Computed values

## RuB [P-6m2], +2% biaxial strain in the (10-10) plane, other dimensions held
HSE results
computed energy band gap: 0.0 eV

## CaPbWO6 [P312]
r²SCAN results
formation energy: -2.1 eV atom⁻¹

## Sc3InGa2N6 [P3m1]
PET-OMAD-S (machine-learned potential) results
remark: without LO-TO splitting
highest optical phonon frequency at Γ: 651 cm-1

## β-Co2As2O7, under 10 GPa
PBEsol+U+SOC results
net magnetization: 0.5 μB/atom

## Zr2N2O [I4/mmm]
HSE results
computed min. direct gap: 3.073 eV

## ordered Zr2Si0.75Ge0.25 [P422]
MACE-MPA-0 (machine-learned potential) results
G_H: 76.50 GPa
Young's modulus (Voigt–Reuss–Hill average): 189.3 GPa
max. Γ phonon freq. (computed cell): 227.2 cm-1
ΔH_mix relative to Zr2Si (I4/mcm) and Zr2Ge (I4/mcm): 3.016 meV per atom
Poisson's ratio (Voigt–Reuss–Hill average): 0.237
longitudinal wave velocity of the polycrystalline aggregate: 5.948 km/s

## Hf2ZrMoSi2 [Fmm2]
TM results
average volume per atom: 17 Å³ per atom

## Y2In2Se5S [Cm], -3% uniaxial strain along [001]
r²SCAN+D3(BJ) results
computed min. direct gap: 0.780 eV

## trigonal BaSi2, under 1 GPa
DFT-LDA results
DOS within ~0.2 eV of E_F: 0.377 states/eV per atom
mean magnitude of the group velocity on the Fermi surface: 5.839 10⁵ m/s

## Sc2SSe2 [C2/m]
GGA-PBEsol results
remark: doubtful
static dielectric constant κ: 25

## PtAl4Ge [P4/mmm]
HSE12s results
computed energy band gap: 0.0 eV

## C49-TiSi2
vdW-DF-cx results
formation energy: -0.6 eV atom⁻¹
experimental value: TiSi2 (Fddd): formation enthalpy -42.9 kcal/mol (298 K)

## LaRuGe [P63/mmc]
r²SCAN results
e-ph resistivity at 300 K (I ∥ ab): 50.08 μΩ cm
phonon-limited resistivity along the c axis at 300 K: 64.47 μΩ cm
λ: 0.673
mean free path of electrons at 300 K: 3.106 nm

## SnSe2 [I-42d], -4.5% [110] uniaxial strain
AM05 results
strain energy: 1.914 meV per atom
uniaxial stress (+ tensile, − compressive): -0.377 GPa

## Lu8Si5C [I-4], lattice fixed to that of Sc8Si5C
r²SCAN+D3(BJ) results
DOS within ~0.4 eV of E_F: 0.306 states/eV per atom

## RbLaO2 [R3m]
revTPSS results
electron effective mass m*: 0.46 mₑ